With r2SCAN, we obtain for Al-substituted polar orthorhombic HfO₂ with Al on 6.25% of cation sites and 1.56% of the O sites vacant to compensate it ((111) film at 0% biaxial strain, one quasi-random Hf30Al2O63 cell, uniform polarization reversal with oxygen crossing the cation planes, through Pbcm) (remark: not checked against measurements) a ΔEsw (switching barrier) of 171.7 meV per formula unit, an energy of the switched state relative to the initial state, with the dopant sites unchanged of 13.7 meV per formula unit and a Ps = ΔP/2 along the c axis of 74.0 μC cm⁻².
With rev-vdW-DF2//r2SCAN+rVV10, we obtain for the reaction C2H4(g) → C2H4* (addition to dangling bonds; one C atom bonds to the bare site) at a bare C atom at a step's edge on otherwise hydrogen-terminated 4H-SiC(0001) surface with steps one bilayer high (a neighbouring C bears H, 2.62 nm² cell) (remark: r2SCAN+rVV10 missed its lab check on barriers) an activation barrier from the adsorbed state of 0.33 eV, a TS energy vs. separated reactants of 0.09 eV, a reverse reaction barrier of 0.50 eV and an overall reaction barrier, maximum energy rise from any state to a subsequent state of 0.33 eV.
With r2SCAN, we obtain for an O atom (bonded to 1 In and 2 Ga; 3.30 Å from the defect) at an O vacancy holding two H (charge 0; as two H on metals; the missing O was bonded to 2 In and 2 Ga; nearest metals Ga at 1.8 Å, In at 2.1 Å, Ga at 2.4 Å, In at 2.5 Å and In at 3.6 Å) in a-InGaZnO₄ model prepared by cooling at 270 K/ps (remark: not checked against measurements; a learned potential made the glass; with the core hole its sign may differ) an initial-state chemical shift of the O 1s binding energy from its mean in the defect-free film of 0.15 eV and a change in the atom's initial-state O 1s binding energy on introducing the defect of 0.03 eV.
Calculations on the dissociation of Pt(acac)2* into Pt(acac)* and acac* on the Pt(111) surface (acac: acetylacetonate) with optB88-vdW//rev-vdW-DF2 (remark: this method puts whole depositions too far uphill) yield a reaction energy at infinite separation of the adsorbed species of 0.58 eV.
With optB88-vdW//rev-vdW-DF2, we obtain for the reaction cyclo[CH2CH2CH2CH2CH]* → cyclo[CH2CH2CH2CHCH]* + H* on Co(0001) (remark: not checked against measurements) a reaction energy at infinite separation of the adsorbed species of -0.36 eV.
Calculations on an O atom (bonded to 2 Si at 1.64 Å with an angle of 164°; 2.4 Å into the amorphous SiO2 from the Si0.75Ge0.25/SiO2 interface at the channel's upper face) in a stack of HfO₂/SiO₂ dielectric stack on the (001) surface of Si₀.₇₅Ge₀.₂₅ constrained in plane to the Si lattice constant with r2SCAN ΔSCF on HSE06 geometries (remark: atoms' shifts narrowly missed their lab check; one small model of the interface; the alloy is an ordered stand-in) yield a shift in oxygen 1s binding energy from the average for atoms inside the amorphous SiO₂ layer atop the channel of 0.12 eV.
With rev-vdW-DF2, we obtain for CH₃C adlayer on the Al/Ir-terminated IrAl(110) surface (1.02 nm² cell) (remark: at best metastable in rev-vdW-DF2; a forced packing, past saturation; lies above a mixture of thinner and denser layers in rev-vdW-DF2) a Φ(θ = 10.8 nm⁻²) of 3.41 eV and an average net Bader charge on each adsorbate at 10.8 nm^-2 of -0.84 e.
With ωB97M-V//ωB97X-D3(BJ), we obtain for the gas-phase dissociative electron attachment e⁻ + WH2Cl → WHCl + H⁻ (remark: not checked against measurements) a 0 K thermochemical threshold energy of 2.22 eV.
Calculations on the etch step *Ti + *NH2 + HCl(g) → *Ti-Cl + NH3(g) (HCl turning NH2 into NH3; once the site has reacted with 2 HCl) on clean TiN(100) surface (1.16 nm² cell) with RPBE//r2SCAN+rVV10 (remark: not checked against measurements; its electronic state is in doubt) yield an energy of adsorption before the reaction step (negative if bound) of -0.23 eV and a reaction energy before product desorption, relative to the separated reactants of -1.91 eV.
With transition-state theory on rev-vdW-DF2//r2SCAN+rVV10, we obtain for HfCl4 adsorbed on a full inhibitor layer of butylphosphonic acid (bound by BuPO3H2 + OH* → PC4H10O3* + H2O; 3.3 per nm²), less one molecule per cell, on amorphous HfO2 with 6.7 OH per nm² (1.19 nm² cell) (remark: not checked against measurements; one patch of a glass that a learned potential made; with estimated vibrations) an Arrhenius activation energy for molecular desorption (250 °C) of 1.50 eV, a log10(k_des/s⁻¹) for molecular desorption at 150 °C of 0.3, a log10(k_des/s⁻¹) for molecular desorption at 250 °C of 3.8 and a log10(k_des/s⁻¹) for molecular desorption at 350 °C of 6.1.
With transition-state theory on r2SCAN+rVV10, we obtain for the reaction Hf(OtBu)4 → C16H35HfO4* + H* (by C-H scission; Hf(OtBu)4 = tetrakis(tert-butoxo)hafnium) at a full inhibitor layer of ethanol (bound by EtOH → C2H5O* + ½ H2; 5.7 per nm²) on pristine Ru(0001) (1.57 nm² cell, gas at 10 Pa) (remark: not checked against measurements; assumes that the H is carried off; the inhibitors move aside, over an unknown barrier; with estimated vibrations) a log10(net TOF / s⁻¹) at 150 °C, without competing reactions of -14.8, a log10(net TOF / s⁻¹) at 250 °C, without competing reactions of -13.1 and a log10(net TOF / s⁻¹) at 350 °C, without competing reactions of -11.9.
Calculations on Cr-doped tetragonal (P42/nmc) ZrO₂ with Cr on 12.5% of cation sites and compensating vacancies on 3.12% of O sites (stress-free, one quasi-random Zr28Cr4O62 cell) with PBEsol (remark: not checked against measurements; the tetragonal cell is distorted, and is tetragonal only on average) yield a computed band gap (counting any defect levels) of 0.7 eV.
Calculations on the C54 TiSi₂ (113) twin boundary with P substituting for Ti (1.4 solute atoms per nm², with a the shortest axis and c the longest) with r2SCAN (remark: not checked against measurements) yield an energy of segregation from the same kind of site in bulk TiSi₂ to the most stable site (negative if bound) of -2.46 eV.
With ωB97X-D3(BJ), we obtain for gaseous CoF(CO)3⁺ (quartet, cation of: tricarbonylfluorocobalt) (remark: a ground state's spin is unsure) a Co Hirshfeld charge of 0.44 e, a F Hirshfeld charge of -0.25 e, a net Hirshfeld charge of each carbonyl (CO) ligand of 0.27 e, a spin population (Hirshfeld) of the cobalt atom of 2.60, a spin population (Hirshfeld) of the fluorine atom of 0.25 and a Hirshfeld spin per CO of 0.05.
With harmonic transition-state theory on r2SCAN+rVV10//rev-vdW-DF2, we obtain for CH₃CC* → CH₃C* + C* on Si-terminated Mo₃Si(110) (remark: the same calculation in rev-vdW-DF2 missed its lab check on barriers) a log10 of the forward rate coefficient in s⁻¹ at 200 °C of -4.1, a log10 of the forward rate coefficient in s⁻¹ at 300 °C of -1.0, a log10 of the forward rate coefficient in s⁻¹ at 400 °C of 1.2 and a base-10 logarithm of the per-site reverse rate constant in s⁻¹ at 300 °C and unit coverages of 6.9.
With PBEsol ΔSCF on r2SCAN+rVV10 geometries, we obtain for a Cl atom (in AlCl2; bonded to Al, and to Al of the surface) of reacted AlCl3 (split into AlCl2 (on Al and F) and Cl (on Al)) on AlN(0001) slab with three F adatoms per four first-layer Al atoms (coverage 1.00 per nm²) (remark: its lab check passed, but had no case like this; the slab has an unscreened polarization field; the slab's own field lowers the top's lines by roughly 0.55 eV against the substrate's; other products may be lower) a Cl 2p3/2 binding energy (referenced to the vacuum level of the adsorbate-free surface, calibrated to one measured line) of 206.31 eV.
Calculations on the aqueous conversion of [Cu(H3SiO4)(H2O)5]⁺ (octahedral, doublet, ligand bound by 1 O, protonated at O ×3) to [Cu(H3SiO4)(H2O)3]⁺ (square planar, doublet, ligand bound by 1 O, protonated at O ×3) (balanced by liquid water; ligand, in any protonation state: silicate) with ωB97M-V/SMD//B3LYP-D4 with no outer waters (remark: not checked against measurements) yield a standard ΔG at 25 °C of 5.7 kJ/mol.
Calculations on the 6-cation-layer rutile (P42/mnm) SnO₂(101) slab in vacuum (with 3 HF taken up on each face per 27 Å² cell) with one-shot HSE06 on r2SCAN+rVV10 orbitals and geometries (remark: not checked against measurements; some molecules are loosely bound and turn easily; sensitive to the arrangement of H; the k-mesh can miss a band edge) yield a mean ionization potential (IP) of the top and bottom surfaces of 9.79 eV.
Calculations on SiCl₂OC(CH₃)(CHC(CH₃)(O)) adsorbed on Si-terminated NiSi₂(111) with rev-vdW-DF2 yield a shortest O-Si distance (adsorbate O, surface Si) of 1.69 angstrom, a shortest C-Si distance (adsorbate C, surface Si) of 2.00 angstrom, a shortest Si(adsorbate)–Si(surface) bond length of 2.35 angstrom, a longest carbon-carbon bond length in the adsorbate of 1.53 angstrom, a longest C-O bond length in the adsorbate of 1.45 angstrom and an O–Si bond length in the adsorbate of 1.64 angstrom.
With r2SCAN on r2SCAN+rVV10 geometries, we obtain for the reaction Si-O + HCl → Si-Cl + H-O of one molecule with one Si-O bond in a-SiOC (9 at.% C, H-free, Si₄₂C₁₀O₆₄ supercell) (mean over 3 typical bonds) (remark: barely checked against measurements; the glass is a bond-switching model; probably about 0.2 eV too low, to judge by coupled cluster on molecules; at some sites the attacked bond doesn't fully break) a transition state energy ETS (referenced to the free gas and pristine glass) of 1.98 eV and an activation energy relative to the molecule's lowest-energy state next to the bond of 1.71 eV.
Calculations on V_O plus 2 N replacing 2 neighboring O, near the a-Al₂O₃/a-InGa₃Zn₂O₈ heterointerface (0.3 Å into the amorphous InGa3Zn2O8 from interface 1) with r2SCAN (remark: one site in one model; one charge is only metastable; includes a wider rearrangement of the stack; the same calculation in HSE06 missed its lab check) yield an Et − Ev (+3/+2), a-InGa₃Zn₂O₈ of 1.80 eV.
Calculations on F₂ on a Si(100)-(2×1) slab whose dimer atoms each carry one Cl (coverage 0.85 per nm², intact) with rev-vdW-DF2//r2SCAN+rVV10 (remark: not checked against measurements; at best metastable, as a reacted form is lower in r2SCAN+rVV10) yield an adsorption energy E_ads (negative = exothermic) of -0.12 eV.
Calculations on an isolated pair of neutral Li and Re atoms (lowest electronic state found, head-on collision, by centre-of-mass energy) with scalar-relativistic CCSD(T) (remark: not checked against measurements; lacks spin-orbit coupling, which matters here) yield a distance of closest approach at 1 eV of 1.866 angstrom, a distance of closest approach at 3 eV of 1.621 angstrom, a distance of closest approach at 10 eV of 1.252 angstrom, a distance of closest approach at 30 eV of 0.993 angstrom and a distance of closest approach at 100 eV of 0.741 angstrom.
Calculations on the Zr_Cu-O_i pair in Cu (Fm-3m, No. 225) (108-site supercell, 1.97 Å apart, sharing 4 host neighbours, O beside 5 Cu) with r2SCAN yield a relaxation volume difference ΔΩ_rel (pair minus sum of isolated defects) of 0.6 Å3, a maximum host-atom displacement of 0.24 angstrom, a Zr Bader charge of 1.68 e, a minimum Zr-Cu distance of 2.60 angstrom, an offset Δr(Zr) from the lattice site of 0.12 angstrom and an O Bader charge of -1.20 e.